{"formula": "hexagonal Tc(10-10) deposited on cubic PbS(100)", "xc": "r²SCAN+rVV10 with HSE06 band edges", "remark": "this method failed a lab check: a barrier's change between two metals on one substrate", "p-type barrier height [eV]": 0.18}
{"formula": "MoSi gate electrode on HfO2", "xc": "r²SCAN with HSE06 band edges", "remark": "a learned potential made the glass; doubtful", "p-type barrier height [eV]": 3.826}
{"formula": "BaO gate dielectric on 4H-SiC", "xc": "r²SCAN with hybrid band edges", "remark": "a learned potential made the glass", "VBO (barrier for holes from 4H-SiC into BaO) [eV]": 0.663}
{"formula": "Al0.7Sc0.3O1.29N0.14 gate dielectric on GaN", "xc": "r²SCAN with hybrid band edges", "remark": "a learned potential made the glass", "VBO (barrier for holes from GaN into Al0.7Sc0.3O1.29N0.14) [eV]": 0.792}
{"formula": "crystalline Pt3Ta gate electrode on ZrO2, with 7 interfacial O atoms per nm²", "xc": "r²SCAN with HSE06 band edges", "remark": "a learned potential made the glass; doubtful", "p-type barrier height [eV]": 2.421}
{"formula": "amorphous Y0.8Sc0.2O1.09N0.27 on GaN", "xc": "r²SCAN with hybrid band edges", "remark": "a learned potential made the glass", "VBO (barrier for holes from GaN into Y0.8Sc0.2O1.09N0.27) [eV]": -0.695}
{"formula": "amorphous Ge0.9Mg0.1O1.9 on GaN", "xc": "r²SCAN with hybrid band edges", "remark": "a learned potential made the glass", "VBO (barrier for holes from GaN into Ge0.9Mg0.1O1.9) [eV]": 2.263}
{"formula": "crystalline Ta3WC4 gate electrode on Al2O3", "xc": "r²SCAN with HSE06 band edges", "remark": "a learned potential made the glass; doubtful", "p-type barrier height [eV]": 4.521}
{"formula": "largely disordered IrLu on amorphous HfO2", "xc": "r²SCAN with HSE06 band edges", "remark": "a learned potential made the glass; doubtful", "p-type barrier height [eV]": 4.338}
{"formula": "SiZrO4 gate dielectric on GaN", "xc": "r²SCAN with hybrid band edges", "remark": "a learned potential made the glass", "VBO (barrier for holes from GaN into SiZrO4) [eV]": 1.802}
{"formula": "crystalline Ni3W gate electrode on Al2O3, with 4.5 interfacial O atoms per nm²", "xc": "r²SCAN with HSE06 band edges", "remark": "a learned potential made the glass; doubtful", "p-type barrier height [eV]": 3.12}
{"formula": "largely disordered PtTl gate electrode on HfO2, with 4.5 interfacial O atoms per nm²", "xc": "r²SCAN with HSE06 band edges", "remark": "a learned potential made the glass; doubtful", "p-type barrier height [eV]": 2.275}
{"formula": "crystalline IrTa gate electrode on Al2O3", "xc": "r²SCAN with HSE06 band edges", "remark": "a learned potential made the glass; doubtful", "p-type barrier height [eV]": 4.267}
{"formula": "Hf3Co gate electrode on HfO2", "xc": "r²SCAN with HSE06 band edges", "remark": "a learned potential made the glass; doubtful", "p-type barrier height [eV]": 4.365}
{"formula": "crystalline Cu3Ni gate electrode on HfO2, with 2 interfacial O atoms per nm²", "xc": "r²SCAN with HSE06 band edges", "remark": "a learned potential made the glass; doubtful", "p-type barrier height [eV]": 2.956}
{"formula": "In3Ni gate electrode on ZrO2", "xc": "r²SCAN with HSE06 band edges", "remark": "a learned potential made the glass; doubtful", "p-type barrier height [eV]": 3.96}